formula, system, method, remark, "log10 of the net rate per site in s⁻¹, ignoring competing reactions (150 °C)", "log10 of the net rate per site in s⁻¹, ignoring competing reactions (250 °C)", "log10 of the net rate per site in s⁻¹, ignoring competing reactions (350 °C)"
a-HfO2 with an OH site density of 6.7 sites/nm², "reaction O-H* + Hf(MeCp)2Me2 → O-Hf(MeCp)Me2* + MeCpH (Hf(MeCp)2Me2 = dimethylbis(methylcyclopentadienyl)hafnium) at a full inhibitor layer of acetylacetone (enol) (bound by Hacac + OH* → C5H7O2* + H2O; 3.3 per nm²), 1.19 nm² slab cell, gas phase at 10 Pa", transition-state theory on HSE06-D3(BJ)//r²SCAN+rVV10, "not checked against measurements; from a constrained structure, not a true saddle; one patch of a glass that a learned potential made; the final products' energy is unknown; with estimated vibrations", -52.4, -42.9, -36.4